- BeTlBr3 in C2/m, #12: PBEsol volume 28 Å^3/atom
- Bi2Sb2SeTe5 in P2/m: r2SCAN+D3(BJ) volume 33 Å^3/atom
- CsHSe in R3m, #160: r2SCAN volume 34 Å^3/atom
- TaTi4WRu6 in Imm2, #44: PBEsol volume 14 Å^3/atom
- Pd2Au8Ag in C2/m, #12: PET-OMat-S (machine-learned potential) volume 17 Å^3/atom
- FrCdP in P4/nmm: PBEsol volume 30 Å^3/atom
- Ag2Al in P2_1/m, #11: r2SCAN volume 17 Å^3/atom
- SrScCuTe3 in P21/m: PET-OMAD-S (machine-learned potential) volume 28 Å^3/atom